DFT results

We ran r2SCAN on an aluminum–carbon defect pair (Al_Si–C_Si) in beta-N₄Si₃ in P6₃/m (N↑ − N↓ equivalent to 2 μB at q = +1 and 1 μB at q = 0) (remark: the same atoms are lower as another defect; one charge would lose its carrier to a band; from an extrapolated curve; such values missed their lab check) and found that its relaxation energy in charge state +1, from the equilibrium geometry of charge state 0 is 0.61 eV and its Huang–Rhys factor S for relaxation in charge state +1 from the geometry of charge state 0 is 11.
When Hg on In's site in bixbyite In2O3 in Ia-3 (on the In site with 6 O neighbours at a mean 2.19 Å, net spin 0 μB at charge +1 and 1 μB at charge 0) is calculated with HISS (remark: a lower electronic state was found; such values missed their lab check), the relaxation energy in charge state +1, from the equilibrium geometry of charge state 0 is 1.02 eV, the Huang–Rhys factor S for relaxation in charge state +1 from the geometry of charge state 0 is 22, the effective phonon energy ħΩ in charge state +1, along the +1/0 configuration coordinate is 42 meV, the relaxation energy in charge state 0, from the equilibrium geometry of charge state +1 is 1.21 eV, the Huang–Rhys factor S for relaxation in charge state 0 from the geometry of charge state +1 is 29 and the effective phonon energy ħΩ in charge state 0, along the +1/0 configuration coordinate is 38 meV.
When Li on Ga's site next to S on N's site in wurtzite GaN in P63mc (net spin 1 μB at charge 0 and 0 μB at charge -1) is calculated with HISS (remark: such values missed their lab check), the relaxation energy in charge state 0, from the equilibrium geometry of charge state -1 is 0.77 eV, the Huang–Rhys factor S for relaxation in charge state 0 from the geometry of charge state -1 is 18, the effective phonon energy ħΩ in charge state 0, along the 0/-1 configuration coordinate is 37 meV, the relaxation energy in charge state -1, from the equilibrium geometry of charge state 0 is 0.85 eV, the Huang–Rhys factor S for relaxation in charge state -1 from the geometry of charge state 0 is 18 and the effective phonon energy ħΩ in charge state -1, along the 0/-1 configuration coordinate is 43 meV.
We ran HISS on iron substituting for hafnium (Fe_Hf) in HfO₄Zr in Pc (spin-polarized, total moment 4 μB at charge state +2 and 5 μB at charge state +1, not the lowest-energy structure but a metastable one at charge state +1) (remark: the same atoms are lower as another defect; a lower electronic state was found; such values missed their lab check) and found that its relaxation energy in charge state +2, from the equilibrium geometry of charge state +1 is 0.93 eV, its Huang–Rhys factor S for relaxation in charge state +2 from the geometry of charge state +1 is 22, its effective phonon energy ħΩ in charge state +2, along the +2/+1 configuration coordinate is 35 meV, its relaxation energy in charge state +1, from the equilibrium geometry of charge state +2 is 1.58 eV, its Huang–Rhys factor S for relaxation in charge state +1 from the geometry of charge state +2 is 37 and its effective phonon energy ħΩ in charge state +1, along the +2/+1 configuration coordinate is 38 meV.